When a single cobalt impurity atom in Ta₃AlC₂ MAX phase is calculated with r2SCAN (remark: it replaces Al; with a chemical potential of -0.37 eV for the replaced atom), the ΔH_sol (elemental solute reference) is 1.07 eV.
We ran r2SCAN on a single silver impurity atom in Ti₂AlC MAX phase (remark: it replaces Al; with a chemical potential of -0.83 eV for the replaced atom) and found that its ΔH_sol (elemental solute reference) is 0.57 eV.
When a dilute P solute in Fe3Ge (Pm-3m) is calculated with r2SCAN (remark: it replaces Ge; with a chemical potential of -0.2 eV for the replaced atom), the ΔH_sol (elemental solute reference) is -0.52 eV.
When a single copper impurity atom in ThAuSi (No. 187) is calculated with r2SCAN (remark: it replaces Au; with a chemical potential of -1.08 eV for the replaced atom), the ΔH_sol (elemental solute reference) is -0.51 eV.
We ran r²SCAN+rVV10 on a dilute Al solute in Cu2HgSnTe4 (I-42m) (remark: it replaces Sn; with a chemical potential of -0.5 eV for the replaced atom) and found that its ΔH_sol (elemental solute reference) is -1.30 eV.
When a dilute vanadium substitutional on Fe in tetragonal diiron boride is calculated with r2SCAN (remark: with a chemical potential of -0.19 eV for the replaced atom), the ΔH_sol (elemental solute reference) is -0.27 eV.
When a single phosphorus impurity atom in CoNi₃Si₄ (No. 11) is calculated with r2SCAN (remark: it replaces Si; with a chemical potential of -0.31 eV for the replaced atom), the ΔH_sol (elemental solute reference) is -0.48 eV.
When a single sulfur impurity atom in MgPd₅P (No. 123) is calculated with r2SCAN (remark: it replaces P; with a chemical potential of -2.25 eV for the replaced atom), the ΔH_sol (elemental solute reference) is -1.26 eV.
When a single silicon impurity atom in europium oxyiodide (No. 129) is calculated with r²SCAN+rVV10 (remark: it replaces Eu; with a chemical potential of -5.3 eV for the replaced atom), the ΔH_sol (elemental solute reference) is -3.87 eV.
When a single copper impurity atom in B1 niobium carbide is calculated with r2SCAN (remark: it replaces C; with a chemical potential of 0.0 eV for the replaced atom), the ΔH_sol (elemental solute reference) is 2.64 eV.
We ran r2SCAN on a single molybdenum impurity atom in chromium aluminum carbide MAX phase (No. 194) (remark: it replaces Cr; with a chemical potential of -0.06 eV for the replaced atom) and found that its ΔH_sol (elemental solute reference) is -0.03 eV.
We ran r2SCAN on a dilute Co solute in La10Si8O3 (P6/mmm) (remark: it replaces Si; with a chemical potential of -1.13 eV for the replaced atom) and found that its ΔH_sol (elemental solute reference) is 0.42 eV.
When a dilute B solute on Si's site in CsCl-type RuSi (Pm-3m) is calculated with r2SCAN (remark: with a chemical potential of -1.3 eV for the replaced atom), the ΔH_sol (elemental solute reference) is 0.28 eV.
We ran r2SCAN on the dilute point defect Hf_Sc in ScB₉N (No. 166) (remark: with a chemical potential of -3.3 eV for the replaced atom) and found that its ΔH_sol (elemental solute reference) is -1.81 eV.
We ran r2SCAN on a dilute In solute in α-Ta2C (P-3m1) (remark: it replaces Ta; with a chemical potential of -0.64 eV for the replaced atom) and found that its ΔH_sol (elemental solute reference) is 2.68 eV.
We ran r2SCAN on a single aluminum impurity atom in L12 Pt₃Ag (No. 221) (remark: it replaces Ag; with a chemical potential of -0.16 eV for the replaced atom) and found that its ΔH_sol (elemental solute reference) is -2.95 eV.